Simulation summary

With transition-state theory on r²SCAN+rVV10, we obtain for the reaction O-SiH2(NHtBu)* + N2O → O-SiH(NHtBu)(OH)* + N2 (oxidant's insertion; following O-H* + SiH2(NHtBu)2 → O-SiH2(NHtBu)* + tBuNH2; the grafted Si is bonded to one O of the surface) on hydroxylated α-cristobalite SiO<sub>2</sub>(101) (single silanols, 4.9 OH/nm²) (simulation box cross-sectional area: 1.63 nm2) (remark: not checked against measurements; a lower path may exist) a log10 surface reaction rate constant (s⁻¹, from the adsorbed state, 300 °C) of -4.4 and a log10 surface reaction rate constant (s⁻¹, from the adsorbed state, 400 °C) of -1.8.